Computed values

- Pb2GeSe3 (P-3m1): DFT-PBEsol (remark: doubtful) c44 54.64 GPa, ν (Hill average) 0.243, longitudinal acoustic velocity (polycrystalline average) 3.654 km/s, speed of sound (shear waves, polycrystal) 2.130 km/s, Debye temperature from elastic wave velocities 237.8 K
- In8P7As (Fmm2): PET-OMAD-S (machine-learned potential) volume 25.7 Å^3/atom
- zhangpeishanite (BaFCl), at 0.5 gigapascals: rSCAN theoretical minimum direct band gap 5.946 eV
- Mn4Fe4CO (Pmmm): DFT-PBEsol enthalpy of formation -0.02 eV per atom
- tetragonal barium titanate, (001)-plane biaxial strain: +1%: DFT-HSE06 theoretical bandgap 3.28 eV; vs experiment: BaTiO3 (P4mm): band gap = 3.3 eV (n-type)
- ScSbSeTe2, sheet, +1% uniaxial strain along a shortest lattice vector: RPBE (remark: doubtful) E_vac − E_CBM 4.74 eV
- Co2PdNi (P-6m2): MACE-MPA-0 (machine-learned potential) minimum optical phonon frequency ω_min at the Γ point (imaginary modes negative) 95.68 1/cm
- Fe2PtPdNi8 (Pm), -4.5% uniaxial strain along [001]: DFT-PBE volume 11.8 Å^3/atom
- Ti2AlN3 (P-3m1): DFT-PBE volume 9.3 Å^3/atom
- NiIrCu (I4mm), at 3 gigapascals: DFT-PBEsol DOS within ~0.2 eV of E_F 1.292 states/eV per atom, Fermi velocity averaged over the Fermi surface 2.657 10⁵ m/s
- La2ScFeO6 (R-3), at 20 gigapascals: mBJ largest local spin magnetic moment μ_spin 0.896 μB
- 1T-hafnium disulfide, under uniaxial strain of +2% in the [1-100] direction: MACE-MPA-0+D3(BJ) (machine-learned potential) volume 21.8 Å^3/atom